First-principles data

According to HSE06, B on Al's site next to Y on Al's site in wurtzite AlN (space group P63mc) (charge -1, spin 1/2, about Cs symmetry, nucleus: Al with 4 N at 1.85 to 1.90 Å, 4.6 Å from the atom with the most spin) (remark: rough, as it's sensitive to the k-mesh; the isotropic part lacks core polarization) has an a_iso(²⁷Al) of 12.2 MHz and an axial part b of the aluminum-27 hyperfine interaction (A∥ = A_iso + 2b) of 0.84 MHz.
According to r2SCAN on HSE06 geometries, Hg on Al's site in alpha-Al2O3 (space group R-3c) (charge +2, spin 1/2, about C1 symmetry, nucleus: Al with 6 O at 1.84 to 1.99 Å, 1.87 Å from the atom with the most spin) (remark: the isotropic part lacks core polarization) has an a_iso(²⁷Al) of -9.37 MHz and an axial part b of the aluminum-27 hyperfine interaction (A∥ = A_iso + 2b) of 0.83 MHz.